According to optB86b-vdW on r2SCAN geometries, silicon impurity atoms dissolved in trigonal ditungsten carbide (W$_{2}$C) (P$\bar{3}$1m) (rich conditions defined by equilibrium with the elemental solids or by vacancy formation energies falling to zero, other intermetallic or compound phases disregarded) (remark: the same calculation in r2SCAN missed its lab check) has an equilibrium activation energy of diffusion by W vacancies, from its most stable site (W-rich) of 3.48 eV and an equilibrium activation energy of diffusion by W vacancies, from its most stable site (C-rich) of 3.41 eV.
According to optB86b-vdW on r2SCAN geometries, tantalum impurity atoms dissolved in tetragonal tungsten disilicide (WSi$_{2}$) (I4/mmm) (rich conditions defined by equilibrium with the elemental solids or by vacancy formation energies falling to zero, other intermetallic or compound phases disregarded) (remark: the same calculation in r2SCAN missed its lab check; may not be converged with the cell's size; this route is in doubt) has an equilibrium activation energy of diffusion by W vacancies, from its most stable site (W-rich) of 9.60 eV and an equilibrium activation energy of diffusion by W vacancies, from its most stable site (Si-rich) of 8.68 eV.
According to r2SCAN, dissolved Li in WC (P-6m2) (rich limits set by the pure elements or spontaneous vacancies, ignoring other compounds) (remark: this method missed its lab check) has an equilibrium activation energy of diffusion by W vacancies, from its most stable site (W-rich) of 10.55 eV and an equilibrium activation energy of diffusion by W vacancies, from its most stable site (C-rich) of 9.62 eV.